Simulation summary

According to hybrid DFT (HSE06), ordered Mg<sub>0.75</sub>Zn<sub>0.25</sub>S<sub>0.25</sub>Te<sub>0.75</sub> (Pmm2, #25) (remark: doubtful: it includes the strain energy of another functional's geometry) has a mixing energy relative to Mg<sub>4</sub>STe<sub>3</sub> and Zn<sub>4</sub>STe<sub>3</sub> in the Pmm2 structure of -14.42 meV atom⁻¹.